With r²SCAN shifted to the HSE06 gap, we obtain for strontium nitride fluoride (Sr$_2$NF) [R3m] a n$_o$(589 nm) of 2.27 and a refractive index at 589 nm for light polarized along c of 2.16.
With r²SCAN+U shifted to the HSE06 gap, we obtain for CrBaF$_5$ [C2/c] an index of refraction at 589 nm for light polarized 3° from the c-axis of 1.46, a n$_b$(589 nm) of 1.48 and a refractive index at 589 nm nearly normal to the bc plane of 1.50.
With r²SCAN shifted to the HSE06 gap, we obtain for CdZn2(BO3)2 [P1] an index of refraction at 47° to the b-axis for a wavelength of 589 nm of 1.71, an index of refraction at 589 nm for light polarized 42° from the c-axis of 1.80 and a n(589 nm) at 40° from the a axis of 1.81.
Calculations on PdSrO$_3$ [Pnma] with r²SCAN shifted to the HSE06 gap yield an index of refraction along a at a wavelength of 589 nm of 4.55, a n$_b$(589 nm) of 4.59 and a refractive index at 589 nm for light polarized along c of 4.48.
With r²SCAN shifted to the HSE06 gap, we obtain for ZrCu$_2$TeS$_2$ [C2/m] a n$_b$(589 nm) of 3.18, a refractive index at 589 nm nearly normal to the bc plane of 3.35 and an index of refraction at 589 nm for light polarized 4° from the c-axis of 3.64.
With r²SCAN+rVV10 shifted to the HSE06 gap, we obtain for Tl2CdNpCl8 [P2/m] a n(589 nm) at 35° from the a axis of 1.88, a n$_b$(589 nm) of 1.94 and an index of refraction at 589 nm for light polarized 36° from the c-axis of 2.03.
With r²SCAN shifted to the HSE06 gap, we obtain for Cr$_3$InMn$_2$Se$_8$ [R$\bar{3}$m] a n$_o$(589 nm) of 3.77 and a refractive index at 589 nm for light polarized along c of 3.76.
Calculations on Cd4Te3S [Pmm2] with r²SCAN+rVV10 shifted to the HSE06 gap yield an index of refraction along a at a wavelength of 589 nm of 2.80, a n$_b$(589 nm) of 2.88 and a refractive index at 589 nm for light polarized along c of 2.89.